DFT results

| Compound | Space group | Case | Functional | Result |
|---|---|---|---|---|
| rhombohedral ordered PbS0.5Te0.5 | R3m, #160 | biaxially strained by +0.5% in the (0001) plane | PBEsol | E(ε) − E(0) 0.307 meV per atom; average in-plane normal stress (+ tensile, − compressive) 0.353 GPa |
| monoclinic Ga6AlInAs7Sb | Cm, #8 | -1.5% uniaxial deformation along [001], cell otherwise fixed | PET-OMat-S (machine-learned potential) | E(ε) − E(0) 1.847 meV per atom; uniaxial stress (+ tensile, − compressive) -1.596 GPa |
| tetra-auricupride (AuCu) | - | biaxially strained by -4.5% in the (100) plane | MACE-MPA-0 (machine-learned potential) | E(ε) − E(0) 14.70 meV per atom; average in-plane normal stress (+ tensile, − compressive) -2.975 GPa |
| monoclinic FeCo3Au3 | Cm, #8 | -3% [100] uniaxial strain | EAM (force field) | E(ε) − E(0) 1.116 meV per atom; uniaxial stress (+ tensile, − compressive) -0.740 GPa |
| MoTe2 (molybdenum ditelluride) | - | 2D form, isotropic in-plane strain of +3.2% | AM05 | E(ε) − E(0) 26.24 meV per atom; mean normal membrane stress (tension positive) 3.365 N/m |
| post-perovskite magnesium metagermanate | Cmcm, #63 | biaxially strained by -2% in the (100) plane | rigid-ion Morse (force field) | E(ε) − E(0) 10.34 meV per atom; average in-plane normal stress (+ tensile, − compressive) -9.176 GPa |
| tetragonal ordered Hf0.75Zr0.25Fe | P4/mmm, #123 | applied [110]–[001] shear of +2.25% | PET-OMat-S (machine-learned potential) | E(ε) − E(0) 1.527 meV per atom; stress in shear 1.394 GPa |
| MgLa2SiO6 | R-3 | -3.6% biaxial strain in the (0001) plane, other dimensions held | r²SCAN | E(ε) − E(0) 44.27 meV per atom; average in-plane normal stress (+ tensile, − compressive) -19.03 GPa |